Formula & Case & Method & Remark & Et − Ev (+2/+1), a-In2O3 [eV] & Et − Ev (+2/0), a-In2O3 [eV] \\
\hline
V_O near the a-HfO2/a-In2O3 interface & site with 1 Hf and 2 In neighbors in amorphous In2O3, 0.5 Å away from interface 2 & TASK & one site in one model; one charge is only metastable; the glass itself may hold the carrier; a nearby site is lower; a lower state of another sort isn't counted; not converged with the cell's size; a lower structure may be missing; the same calculation in HSE06 missed its lab check & 2.84 & 2.40 \\